r2SCAN on HSE06 geometries gives the vacancy–P complex (VHf–PSi) in HfSiO4 (space group I4_1/amd, #141) (charge 0, spin 1/2, about C1 symmetry, nucleus: Hf with 8 O at 1.97 to 2.36 Å, 2.36 Å from the atom with the most spin) (remark: this charge is never the stable one) an integrated spin magnetization in the atom's Voronoi volume of -0.009 electrons.
RPBE//r2SCAN+rVV10 predicts that the reaction O-VO(OiPr)2* → O-VHO(OiPr)* + Me2C=O (β-hydride elimination; following O-H* + VO(OiPr)3 → O-VO(OiPr)2* + iPrOH; the grafted V is bonded to one O of the surface) on SiO2(101) surface (α-cristobalite) bearing 4.9 OH/nm² as single silanols (1.63 nm² simulation cell) (remark: not checked against measurements) has an activation energy E_a of 2.21 eV, an E_a,rev (from adsorbed products) of 0.34 eV and an overall reaction barrier, maximum energy rise from any state to a subsequent state, including product desorption of 2.21 eV.
RPBE on r2SCAN geometries predicts that Na_i in amorphous Ta4N5 (seeded in the largest open-volume sites and relaxed, site-averaged) (remark: not checked against measurements; a learned potential made the glass; the glass settled further at some sites; an estimate, as the glass settled further at some sites) has a solution energy referenced to bulk Na of 0.50 eV.
DD-r2SCAN predicts that a Fe-for-Sn substitution (FeSn) in rutile SnO2 (space group P4_2/mnm, #136) (total magnetic moment 3 μB for q = +1 and 4 μB for q = 0) (remark: from an extrapolated curve; such barriers missed their lab check, and real ones can be far lower) has a classical electron trapping barrier from configuration-coordinate potential energy curves, defect charge +1 before capture of 1.26 eV and a classical hole-capture energy barrier from the crossing of the configuration-coordinate curves, initial charge 0 of 0.00 eV.